Ti substituting for Ta (site 2 of 3) in Ta6NbN7 [Pm] (1 in 12) was studied in DFT (PBEsol), where its energy of substitution equals -0.6 eV. Within SOGGA, Zn substituting for In (site 1 of 2) in In2Al4N5As [P3m1] (1 in 6) is found to have an energy of substitution of -0.9 eV. Within r²SCAN+rVV10, a copper atom occupying a nickel lattice site (next to 4 Mo and 8 Pt) in MoPt₄Ni₃ [C2/m] (site fraction 1/12) is found to have a density of electronic states g(E) within roughly 0.4 eV on either side of the Fermi level of 0.999 states/eV per atom, a spin polarization P close to the Fermi level of -27.54 %, a net spin magnetisation per cell of 12.83 μB and a maximum site-projected spin moment of 1.025 μB. Within hybrid DFT (HSE06), In substituting for Au (8-fold site) in Ca2Au3Zn4Sn [C222] (1 in 9) is found to have a density of electronic states g(E) within roughly 0.4 eV on either side of the Fermi level of 0.353 states/eV per atom. Within r²SCAN+D3(BJ)-ATM, Ta substituting for W (next to 6 Se) in a sheet of W2Mo3S2Se8 (16.7% Ta) is found to have a calculated width of the largest electronic gap close to EF of 1.504 eV and a calculated energy of the lowest unoccupied state relative to the highest occupied state of 0.000 eV. A (10-10)-oriented surface of ScPt₃Al₂ [P6₃/mmc] (11.1-Å-thick slab) was studied in DFT (PBEsol), where its density of electronic states g(E) within roughly 0.2 eV on either side of the Fermi level equals 0.542 states/eV per atom. A (001)-oriented surface of strontium mononitride [C2/m] (19.9-Å-thick slab) was studied in r²SCAN+D3(BJ), where its density of electronic states g(E) within roughly 0.2 eV on either side of the Fermi level equals 0.574 states/eV per atom. PbCdSn₂Te₄ [C2/m] was studied in DFT (r2SCAN), where its lattice parameter a equals 14.77 Å, its lattice parameter b equals 4.501 Å, its unit-cell parameter c equals 7.801 Å, its mass per unit volume equals 6.933 g/cm^3, its mean nearest-neighbour distance equals 3.123 Å and its angle between the a and c axes of the conventional cell equals 99.75 degrees. Ir3Ni4 [I4/mmm] was studied in hybrid DFT (HSE06), where its density of electronic states g(E) within roughly 0.4 eV on either side of the Fermi level equals 0.782 states/eV per atom. Within SOGGA, a slab cut parallel to the (110) plane of NiAlP (around 12 Å in thickness, indices relative to the ordered structure's axes) is found to have a density of electronic states g(E) within roughly 0.2 eV on either side of the Fermi level of 0.207 states/eV per atom. Within DFT (r2SCAN), a neutral In-on-Cu antisite (site 4 of 4) in AgCu3In [P-1] (30-atom cell) is found to have a mean outward relaxation of the nearest neighbours around the defect of 0.090 Å and a maximum host-atom displacement of 0.174 Å. Within r²SCAN+D3(BJ), Hf2VTe6 [C2/m] is found to have a net spin moment of 0.2 μ_B/atom. A (101)-oriented surface of PdNi₂Al₃ [P4/mmm] (13.8-Å-thick slab) was studied in hybrid DFT (HSE06) (remark: doubtful: it includes the strain energy of another functional's geometry), where its specific surface energy equals 2.1 J m⁻². Within r²SCAN+SOC, a (010)-oriented surface of Ta₃W₂Mo₂ [P-1] (6.0-Å-thick slab) (remark: doubtful: it includes the strain energy of another functional's geometry) is found to have a specific surface energy of 3.6 J m⁻². Within DFT (LDA), a free-standing 2D crystal of MgSn₇O₈ [Amm2] (1 monolayer) (remark: doubtful) is found to have an EA of 2.3 eV. Neutral antisite gold on the tin sublattice (site 1 of 3) in Ba₂Au₃Sn₄As [P-4m2] (30 atoms per supercell, pure elements as reference) was studied in SG4 (remark: doubtful: it includes the strain energy of another functional's geometry), where its formation energy E_f equals 1.0 eV.